{"compound": "tetragonal InMo₄O₆", "space_group": "P4/mbm", "method": "r2SCAN+U", "magnetic moment [μB per atom]": 0.00}
{"compound": "cubic Lu₂MgTe₄", "space_group": "Fd-3m", "method": "r2SCAN meta-GGA", "magnetic moment [μB per atom]": 0.00}
{"compound": "hexagonal LaPt₅", "space_group": "P6/mmm", "method": "r2SCAN meta-GGA", "magnetic moment [μB per atom]": 0.00}
{"compound": "RbPO2F2", "space_group": "Pnma", "method": "DFT (PBEsol)", "magnetic moment [μB per atom]": 0.00}